Simulation summary

Within r2SCAN+rVV10, Rb5ErBr8 in C2/m, #12 (remark: 4f moments left out) is found to have a net magnetic moment of 0.00 μB per atom. Ir6Ga2B in Fm-3m, #225 was studied in r2SCAN+rVV10, where its formation energy equals -0.17 eV per atom. Within r2SCAN, the (110) surface of Pd3Pt2In3 in Cmmm is found to have a work function of 4.53 eV. YIrTeS2 in Pnma, #62 was studied in r2SCAN, where its density equals 7.57 g/cm³, its energy above competing phases equals 234 meV/atom and its cohesive energy equals 5.04 eV/atom. In6Ga in Pbcm, #57 was studied in r2SCAN, where its mean absorption of a small sphere in water from 400 to 700 nm equals 3.9 μm² per μm³. Experiment gives MgAl2O4 (Fd-3m) a thermal conductivity of 15.1 W/(m K) (spinel, ceramic). MgAl2O4 in Fd-3m, #227 (temperature: 300) was studied in Boltzmann equation in PET-MAD, on a structure that the potential relaxed and DFT didn't, where its mean lattice thermal conductivity at 300 K by the Boltzmann equation in a learned potential equals 33.72 W/(m K), its lattice thermal conductivity in its best direction at 300 K by the Boltzmann equation in a learned potential equals 33.72 W/(m K), its lattice thermal conductivity in its worst direction at 300 K by the Boltzmann equation in a learned potential equals 33.72 W/(m K), its ratio of the best direction's lattice thermal conductivity to the worst's at 300 K by the Boltzmann equation in a learned potential equals 1.00, its mean lattice thermal conductivity with one isotope of each element at 300 K by the Boltzmann equation in a learned potential equals 34.18 W/(m K) and its mean width of the phonons, as a share of their frequency, at 300 K by the Boltzmann equation in a learned potential equals 0.79 %. In the lab, MgHg2 (tI6 (MoSi2), I4/mmm) shows a band gap of 0 eV (a metal, no gap). MgHg2 in P6222, #180 was studied in r2SCAN, where its calculated band gap equals 0.00 eV. Within r2SCAN, Pb3ZnO4 in P213, #198 is found to have a calculated Kane energy of the transition across the least direct gap of 0.16 eV. Nd14Cu2P6S7 in P63/mmc was studied in r2SCAN, where its contrast of the reflectance between polarisations at 633 nm equals 1 points, its mean ε2 of the transitions between bands from 800 to 2500 nm equals 10.3, its mean absorption of a small sphere in water from 700 to 1350 nm equals 26.3 μm² per μm³ and its mean absorption of a small sphere in water from 400 to 700 nm equals 12.6 μm² per μm³. K7Na3Zn4Ge4S17 in P-43m, #215 was studied in r2SCAN, harmonic, where its lowest optical phonon at Γ (negative if imaginary) by r2SCAN equals -29 cm⁻¹, its highest phonon at Γ without the LO shift by r2SCAN equals 454 cm⁻¹, its lowest phonon among the waves that double the cell (negative if imaginary) by r2SCAN equals -58 cm⁻¹, its most imaginary phonon (negative, or 0 if there is none) by r2SCAN equals -58 cm⁻¹ and its top of the phonon spectrum by r2SCAN equals 462 cm⁻¹. a Zr3GeO8(001) slab in I-42m, #121 was studied in r2SCAN, where its surface energy equals 1.34 J/m². Ba3ScN3 in C2/m, #12 was studied in HSE06, where its calculated least direct gap equals 1.69 eV.